Simulation summary

1. Ga1 N1, Mn_Ga–Li_i, charge +1, spin 2, about C1 symmetry, nucleus: Mn with 4 N at 1.91 to 2.13 Å and 1 Li at 2.35 Å, part of the defect and with the most spin: r2SCAN on HSE06 geometries net spin on the atom (in its Voronoi cell) 3.703 electrons
2. hafnon (HfSiO4), B_Si–N_O, charge -1, spin 1/2, about Cs symmetry, nucleus: Si with 4 O at 1.62 to 1.63 Å, 4.12 Å from the atom with the most spin: HSE net spin on the atom (in its Voronoi cell) 0.000 electrons
3. β-SiC, Ni_Si, 3C polytype, charge 0, spin 1, about Cs symmetry, nucleus: Si with 4 C at 1.88 to 1.90 Å, 3.09 Å from the atom with the most spin: r2SCAN on HSE06 geometries net spin on the atom (in its Voronoi cell) 0.005 electrons
4. rutile SnO2, Al_Sn–Nb_Sn, charge +1, spin 1/2, about Cs symmetry, nucleus: Sn with 6 O at 2.07 to 2.08 Å, 4.61 Å from the atom with the most spin: PBEsol on HSE06 geometries net spin on the atom (in its Voronoi cell) -0.001 electrons
5. Ge, Cu_Ge, at the measured lattice, charge -2, spin 1/2, about Cs symmetry, nucleus: Ge with 4 Ge at 2.45 Å, 4.09 Å from the atom with the most spin, mean of 3 alike: DD-PBE0 on HSE06 geometries (remark: probably depends on the cell's size; sensitive to the k-mesh) net spin on the atom (in its Voronoi cell) 0.018 electrons
6. monoclinic HfO2 [P21/c], Mg on Hf's site next to W on Hf's site, charge +1, spin 1/2, about C1 symmetry, nucleus: W with 7 O at 1.80 to 2.24 Å, part of the defect, 3.7 Å from the atom with the most spin: r2SCAN on HSE06 geometries (remark: this charge is never the stable one) net spin on the atom (in its Voronoi cell) -0.001 electrons
7. α-Al2O3 [R-3c], Cl_O–La_Al, charge 0, spin 1/2, about C1 symmetry, nucleus: Al with 5 O at 1.79 to 1.95 Å and 1 Cl at 2.25 Å, 3.4 Å from the atom with the most spin: DD-PBE0 on HSE06 geometries (remark: this charge is never the stable one) net spin on the atom (in its Voronoi cell) 0.013 electrons
8. ordered Hf0.5Zr0.5O2 [Pc], La_Zr–H_i, polar orthorhombic phase, Hf and Zr in alternate (001) planes, charge +1, spin 1/2, about C1 symmetry, nucleus: Hf with 7 O at 2.02 to 2.34 Å, 2.08 Å from the atom with the most spin: r2SCAN on HSE06 geometries (remark: a lower, rearranged state exists) net spin on the atom (in its Voronoi cell) -0.010 electrons
9. rutile TiO2, Mo_Ti, charge 0, spin 1, about C2h symmetry, nucleus: Mo with 6 O at 1.97 to 2.05 Å, part of the defect and with the most spin: DD-PBE0 on HSE06 geometries net spin on the atom (in its Voronoi cell) 1.422 electrons
10. As1 Ga1, Ti_i, charge +2, spin 1, about C3v symmetry, nucleus: Ga with 4 As at 2.38 to 2.56 Å and 1 Ti at 2.66 Å, 2.66 Å from the atom with the most spin, mean of 3 alike: PBEsol on HSE06 geometries net spin on the atom (in its Voronoi cell) 0.036 electrons
11. orthorhombic N2 O1 Si2 [Cmc21], Co_Si, charge -1, spin 2, about C1 symmetry, nucleus: Co with 1 O at 1.79 Å and 3 N at 1.88 Å, part of the defect and with the most spin: HSE net spin on the atom (in its Voronoi cell) 3.077 electrons, net s spin on the atom (in its PAW sphere) 0.001 electrons, net p spin on the atom (in its PAW sphere) 0.092 electrons, net d spin on the atom (in its PAW sphere) 2.937 electrons
12. baddeleyite (ZrO2), Al_Zr–Al_Zr, charge -1, spin 1/2, about C1 symmetry, nucleus: Zr with 7 O at 2.09 to 2.25 Å, 3.42 Å from the atom with the most spin: HSE (remark: this charge is never the stable one) net spin on the atom (in its Voronoi cell) -0.003 electrons, net s spin on the atom (in its PAW sphere) -0.001 electrons, net d spin on the atom (in its PAW sphere) -0.002 electrons
13. Ga1 P1, Cd_Ga–H_i, charge -1, spin 1/2, about C3v symmetry, nucleus: Ga with 4 P at 2.33 to 2.37 Å, 7.75 Å from the atom with the most spin, mean of 3 alike: r2SCAN on HSE06 geometries (remark: this charge is never the stable one) net spin on the atom (in its Voronoi cell) 0.009 electrons
14. Al1 N1, Hf_Al–Zr_Al, charge 0, spin 1, about Cs symmetry, nucleus: Hf with 5 N at 2.05 to 2.88 Å, part of the defect, 2.84 Å from the atom with the most spin: DD-PBE0 on HSE06 geometries (remark: the ground state is unsure) net spin on the atom (in its Voronoi cell) 0.475 electrons
15. β-Si3N4, Ge_Si–P_Si, charge 0, spin 1/2, about C1 symmetry, nucleus: Si with 4 N at 1.74 Å, 4.52 Å from the atom with the most spin: r2SCAN on HSE06 geometries (remark: this charge is never the stable one) net spin on the atom (in its Voronoi cell) 0.005 electrons
16. diamond cubic Si [Fd-3m], S on Si's site next to S on Si's site, charge +1, spin 1/2, about D3d symmetry, nucleus: Si with 4 Si at 2.35 to 2.37 Å, 3.8 Å from the atom with the most spin, mean of 12 alike: DD-PBE0 on HSE06 geometries (remark: probably depends on the cell's size; sensitive to the k-mesh) net spin on the atom (in its Voronoi cell) 0.009 electrons
17. zinc blende Si0.5Ge0.5, P_Ge–Sb_Si, an ordered alloy, charge +1, spin 1/2, about C3v symmetry, nucleus: Si with 4 Ge at 2.40 Å, 5.83 Å from the atom with the most spin, mean of 3 alike: r2SCAN on HSE06 geometries net spin on the atom (in its Voronoi cell) 0.015 electrons
18. cubic diamond (C), Nb_C, charge 0, spin 1/2, about D2d symmetry, nucleus: C with 4 C at 1.54 to 1.56 Å, 2.96 Å from the atom with the most spin, mean of 4 alike: r2SCAN on HSE06 geometries net spin on the atom (in its Voronoi cell) -0.001 electrons
19. hexagonal La2O3, Hf_La–Vac_La, charge -3, spin 1/2, about C1 symmetry, nucleus: La with 7 O at 2.32 to 2.76 Å, 3.86 Å from the atom with the most spin: DD-PBE0 on HSE06 geometries (remark: not fully relaxed; probably depends on the cell's size) net spin on the atom (in its Voronoi cell) 0.005 electrons
20. In1 P1, In_P, charge +3, spin 1/2, about Cs symmetry, nucleus: P with 4 In at 2.49 to 2.57 Å, 4.51 Å from the atom with the most spin, mean of 2 alike: PBEsol on HSE06 geometries (remark: this charge is never the stable one) net spin on the atom (in its Voronoi cell) 0.049 electrons
21. low quartz (SiO2), N_O–Li_i, charge -1, spin 1/2, about C1 symmetry, nucleus: Si with 4 O at 1.60 to 1.62 Å, 3.14 Å from the atom with the most spin: PBEsol on HSE06 geometries (remark: this charge is never the stable one) net spin on the atom (in its Voronoi cell) 0.008 electrons